DFT results

angelellite (Fe4As2O11) (P-1), Fe-site Sn (site 2 of 2), site fraction 1/8 | r²SCAN (remark: not the ground state) | a: 5.094 Å | unit-cell parameter b: 6.541 Å | lattice parameter c: 6.682 Å | average distance from the impurity site to the 6 nearest atoms: 2.056 Å | per-atom volume change ΔV/V_0: 2.065 %
manganese iron germanide (MnFe6Ge6) (P6/mmm), Ge-site Ga (site 1 of 3), Ga doping level: 16.7% | PBEsol | a: 4.922 Å | lattice parameter c: 7.943 Å | average distance from the impurity site to the 6 nearest atoms: 2.446 Å | per-atom volume change ΔV/V_0: 0.392 %
SnPt3S5Te3 (P1), Te-site P (site 3 of 3), site fraction 1/6 | rVV10 | a: 3.824 Å | unit-cell parameter b: 6.579 Å | lattice parameter c: 11.33 Å | average distance from the impurity site to the 3 nearest atoms: 2.448 Å | per-atom volume change ΔV/V_0: -3.264 %
α-NiMoO4, Ni-site As (site 2 of 2), site fraction 1/4 | r²SCAN | a: 9.734 Å | unit-cell parameter b: 8.671 Å | lattice parameter c: 7.750 Å | average distance from the impurity site to the 6 nearest atoms: 2.193 Å | per-atom volume change ΔV/V_0: 3.143 %
niobium molybdenum nitride (Nb3MoN4) (P-6m2), N-site C (next to 6 Nb), C doping level: 6.25% | r²SCAN | a: 2.958 Å | lattice parameter c: 11.12 Å | average distance from the impurity site to the 6 nearest atoms: 2.194 Å | per-atom volume change ΔV/V_0: 0.179 %
W4IrCuAl10 (P4/mmm) | r²SCAN | a: 5.345 Å | lattice parameter c: 8.225 Å
strontium palladium silicide (SrPd6Si4) (P-6m2), Pd-site Pt (12-fold site), site fraction 1/18 | r²SCAN | a: 7.078 Å | lattice parameter c: 3.991 Å | average distance from the impurity site to the 12 nearest atoms: 2.818 Å | per-atom volume change ΔV/V_0: 0.008 %
intermetallic TiFe2Al5 (I4/mmm), Al-site Cd (13-fold site), site fraction 1/20 | r²SCAN | a: 3.861 Å | lattice parameter c: 15.35 Å | average distance from the impurity site to the 13 nearest atoms: 2.832 Å | per-atom volume change ΔV/V_0: 1.401 %
thortveitite-type In2Si2O7, In-site Mo, site fraction 1/6 | HSE06 | a: 6.619 Å | unit-cell parameter b: 8.643 Å | lattice parameter c: 4.693 Å | average distance from the impurity site to the 6 nearest atoms: 2.125 Å | per-atom volume change ΔV/V_0: -0.566 %
orthorhombic CaTiO3 (Pnma), Ca-site Sr, site fraction 1/8 | r²SCAN | a: 5.457 Å | unit-cell parameter b: 7.651 Å | lattice parameter c: 5.393 Å | average distance from the impurity site to the 8 nearest atoms: 2.590 Å | per-atom volume change ΔV/V_0: 1.051 %
ordered InTe0.5Se0.5 (Cm), Se-site As, site fraction 1/9 | r²SCAN+D3(BJ) | a: 11.81 Å | unit-cell parameter b: 4.274 Å | lattice parameter c: 5.010 Å | average distance from the impurity site to the 3 nearest atoms: 2.676 Å | per-atom volume change ΔV/V_0: 0.012 %
sodium beryllium phosphide (NaBeP) (P6_3/mmc) | HSE06 | a: 3.669 Å | lattice parameter c: 8.786 Å | volumetric mass density: 2.042 g cm⁻³ | average distance from each atom to its closest neighbor: 2.430 Å | smallest interatomic separation: 2.119 Å
CrB-type YSi (Cmcm) | r²SCAN | a: 4.282 Å | unit-cell parameter b: 10.57 Å | lattice parameter c: 3.840 Å [experimental value: a = 4.25 Å (on the paper's own axes)]
strontium technetium oxide (SrTcO3) (C2/m), Tc-site Ga, site fraction 1/6 | HSE06 | a: 12.73 Å | unit-cell parameter b: 5.784 Å | lattice parameter c: 4.246 Å | average distance from the impurity site to the 5 nearest atoms: 2.098 Å | per-atom volume change ΔV/V_0: 1.663 %
ZnWF6 (R-3) | r²SCAN | a: 5.009 Å | lattice parameter c: 14.23 Å
La3NOS2 (C2/m), S-site Se (6-fold site), site fraction 1/8 | r²SCAN | a: 15.87 Å | unit-cell parameter b: 4.104 Å | lattice parameter c: 10.06 Å | per-atom volume change ΔV/V_0: 0.441 %